{"formula": "CuIrS4", "sg": "P21/c", "xc": "r²SCAN", "bulk modulus B0 [GPa]": 122}
{"formula": "Y12Co6Pd", "sg": "Im-3", "xc": "r²SCAN", "bulk modulus B0 [GPa]": 52}
{"formula": "Ti₂Nb₄C₃S₃", "sg": "C2/c, monoclinic", "xc": "r²SCAN", "bulk modulus B0 [GPa]": 195}
{"formula": "Y₇Sc", "sg": "Fm3̄m, cubic", "xc": "r²SCAN", "bulk modulus B0 [GPa]": 38}
{"formula": "CH₅ClNO₃PZn", "sg": "P2₁/c, monoclinic", "xc": "r2SCAN+rVV10", "bulk modulus B0 [GPa]": 34}
{"formula": "AgIn(SO₄)₂", "sg": "R3̄, rhombohedral", "xc": "r²SCAN", "bulk modulus B0 [GPa]": 45}
{"formula": "Zn2Sn2Sb3As", "sg": "C2", "xc": "r2SCAN+rVV10", "bulk modulus B0 [GPa]": 53}
{"formula": "Mg₂Ir₄AlSi₃", "sg": "P4̄m2, tetragonal", "xc": "r²SCAN", "bulk modulus B0 [GPa]": 176}
{"formula": "Pd5Pt2Ga3", "sg": "C2/m", "xc": "r²SCAN", "bulk modulus B0 [GPa]": 182}
{"formula": "TaI₂Cl₂", "sg": "Immm, orthorhombic", "xc": "r2SCAN+rVV10", "bulk modulus B0 [GPa]": 18}
{"formula": "LiTi₃Se₆", "sg": "P3̄m1, trigonal", "xc": "r2SCAN+rVV10", "bulk modulus B0 [GPa]": 39}
{"formula": "WF₅ (tungsten(V) fluoride)", "sg": "C2/c, monoclinic", "xc": "r2SCAN+U+rVV10", "bulk modulus B0 [GPa]": 26}